DFT results

MnPd8Te2 (manganese palladium telluride) (space group C2/m) | r2SCAN meta-GGA | modulus of rigidity (G) 31.4 GPa | Young's modulus 86.0 GPa | Poisson's coefficient ν 0.37 | ρ_calc 10.4 g/cm³ | bulk modulus B 98.2 GPa | A^U 1.6
Fe-Zn compound Fe5Zn3 (space group Cmmm) | r2SCAN meta-GGA | modulus of rigidity (G) 51.1 GPa | Young's modulus 137 GPa | Poisson's coefficient ν 0.34 | ρ_calc 7.99 g/cm³ | bulk modulus B 143 GPa | A^U 8.2
Ca-Pd compound Ca5Pd2 (space group C2/c) | r2SCAN meta-GGA | modulus of rigidity (G) 15.0 GPa | Young's modulus 38.9 GPa | Poisson's coefficient ν 0.30 | ρ_calc 3.26 g/cm³ | bulk modulus B 31.6 GPa | A^U 0.40
Y-Pd compound YPd3 (space group P6_3/mmc) | r2SCAN meta-GGA | modulus of rigidity (G) 46.6 GPa | Young's modulus 125 GPa | Poisson's coefficient ν 0.35 | ρ_calc 9.78 g/cm³ | bulk modulus B 135 GPa | A^U 0.12